First-principles data

V3Fe4Al (space group Pmmm) | r²SCAN | Poisson ratio (ν): 0.16 | B: 90.5 GPa